{"formula": "fergusonite LuTaO₄", "sg": "C2/c, No. 15", "case": "As-for-Ta substitution, on 1 of 4 sublattice sites", "xc": "OFR2", "remark": "doubtful: it includes the strain energy of another functional's geometry", "substitutional energy [eV]": 5.86}
{"formula": "TiRhCu₂", "sg": "I4/mmm, No. 139", "case": "Sc-for-Ti substitution, on 1 of 9 sublattice sites", "xc": "r2SCAN meta-GGA", "substitutional energy [eV]": -0.39}
{"formula": "In₂S", "sg": "R-3m, No. 166", "case": "Tl-for-In substitution (3-fold site), on 1 of 16 sublattice sites", "xc": "PET-OMAD-S (machine-learned potential)", "substitutional energy [eV]": 0.13}
{"formula": "LuMn₆Sn₆", "sg": "P6/mmm, No. 191", "case": "Pb-for-Sn substitution (site 2 of 3), on 1 of 18 sublattice sites", "xc": "GGA-PBEsol", "substitutional energy [eV]": 0.90}
{"formula": "Al₂AsSb", "sg": "C2/m, No. 12", "case": "Se-for-Sb substitution, on 1 of 18 sublattice sites", "xc": "DFT-LDA", "remark": "doubtful: it includes the strain energy of another functional's geometry", "substitutional energy [eV]": -1.31}
{"formula": "Ba₂Zn₂O₂SeTe", "sg": "P3m1, No. 156", "case": "I-for-Se substitution, on 1 of 4 sublattice sites", "xc": "r2SCAN meta-GGA", "substitutional energy [eV]": 1.56}
{"formula": "CaCu₄Si₃", "sg": "P4/mmm, No. 123", "case": "Bi-for-Si substitution (5-fold site), on 1 of 12 sublattice sites", "xc": "vdW-DF2", "remark": "doubtful: it includes the strain energy of another functional's geometry", "substitutional energy [eV]": 0.66}
{"formula": "Sn2SSe3", "sg": "P3m1", "case": "Al substituting for Sn (site 1 of 4), 1 in 12", "xc": "r2SCAN+rVV10", "substitutional energy [eV]": -0.34}